Ni9AlGe2 in P4/mmm, #123, partner: Cu(001) | r2SCAN+rVV10 | r2SCAN+rVV10 work of adhesion Wad with Cu(001): 4.88 J/m2 | adhesion-to-cohesion ratio for contact with copper (001) at the r²SCAN-rVV10 level: 1.19
V2B3 in Cmcm, #63, partner: Cu(001), face: (0 1 0) | r2SCAN+rVV10 | r2SCAN+rVV10 work of adhesion Wad with Cu(001): 3.40 J/m2 | adhesion-to-cohesion ratio for contact with copper (001) at the r²SCAN-rVV10 level: 0.83 | r2SCAN+rVV10 interfacial energy with Cu(001): 2.71 J/m2
hafnium carbodiimide in Pbcn, #60, partner: Cu(001) | r2SCAN+rVV10 (remark: relaxed again to a b axis 9% shorter than its try's) | r2SCAN+rVV10 work of adhesion Wad with Cu(001): 0.74 J/m2 | adhesion-to-cohesion ratio for contact with copper (001) at the r²SCAN-rVV10 level: 0.18 | r2SCAN+rVV10 interfacial energy with Cu(001): 1.97 J/m2
Er4Ir7Ga6 in Im-3m, #229 | r2SCAN+rVV10 | r2SCAN+rVV10 work of adhesion Wad with Cu(001): 3.12 J/m2